| Crystal | Symmetry | Functional | Formation energy [eV per atom] | lab value |
|---|---|---|---|---|
| CaHg8Zn7O16 | C2/m | r²SCANh | -1.1 | - |
| Cu2Mg4La | P4_2/mnm, no. 136 | r2SCAN meta-GGA | -0.1 | - |
| ZrSBr | Pmmn, no. 59 | r²SCAN+rVV10 | -1.8 | - |
| SnCdCu2TeS3 | Cm, no. 8 | r2SCAN meta-GGA | -0.4 | - |
| Cu3Hf | Pm-3m, no. 221 | r2SCAN meta-GGA | 0.1 | - |
| Rh3SbTe | Cmcm, no. 63 | r²SCAN+rVV10 | -0.4 | - |
| GeSiTe3 | P2_1/c, no. 14 | r2SCAN meta-GGA | 0.0 | - |
| In2CdGeSb4 | I-42m, no. 121 | HSE06+D3 | 0.0 | - |
| Al2GaSb3 | Cc, no. 9 | r²SCAN+rVV10 | -0.2 | - |
| TaCoSr4O8 | Cmmm, no. 65 | r²SCAN+U | -2.9 | - |
| Ti4Zr4Pb7CaO24 | Fmm2, no. 42 | r²SCANh | -2.7 | - |
| TiZr3Sr4O12 | P-1, no. 2 | r2SCAN meta-GGA | -3.5 | - |
| InNb48Si15 | P1, no. 1 | r2SCAN meta-GGA | -0.4 | - |
| Ta6C5 | C2/m | r2SCAN meta-GGA | -0.7 | - |
| ScSbS3 | R3m | optB86b-vdW | -1.1 | - |
| BaSr3 | Pm-3m | r2SCAN meta-GGA | 0.0 | - |
| Ag2ZnF4 | Pbam | r²SCAN+rVV10 | -1.8 | - |
| SnHf5Sr24O36 | P-3, no. 147 | r2SCAN meta-GGA | -3.1 | - |
| ScHfRu2 | Fm-3m | r²SCAN+rVV10 | -0.8 | - |
| HfZrTc2 | Fm-3m | r²SCAN+rVV10 | -0.4 | - |
| m-hafnium dioxide | - | r2SCAN meta-GGA | -3.8 | formation enthalpy -1117.6 kJ/mol (monoclinic, 298 K, combustion calorimetry) |
| HfBr | R-3m, no. 166 | r²SCAN+rVV10 | -1.1 | - |
| La2OBr2 | P-3m1, no. 164 | r²SCAN+rVV10 | -2.5 | - |
| CdYRbS3 | Cmcm, no. 63 | r²SCAN+rVV10 | -1.7 | - |
| Ga2Mn2S5 | P-3m1, no. 164 | r²SCAN+rVV10 | -0.9 | - |
| Sn3AgBa3 | C2/m, no. 12 | r²SCAN+rVV10 | -0.7 | - |
| Gd2Co7-type Ni7La2 | - | r2SCAN meta-GGA | -0.3 | Ni7La2 (P63/mmc): formation enthalpy -216 kJ/mol |
| Ga2AsS | P4/mmm, no. 123 | r2SCAN meta-GGA | -0.3 | - |
| LiAcS2 | P21/c | r²SCAN+rVV10 | -2.2 | - |
| SnAuAgTe3 | P2_1/m, no. 11 | r²SCAN+rVV10 | -0.1 | - |
| durangite (NaAlAsO4F) | - | r²SCAN+rVV10 | -2.5 | - |
| MnSnSb2O8 | Cmmm | r2SCAN meta-GGA | -1.7 | - |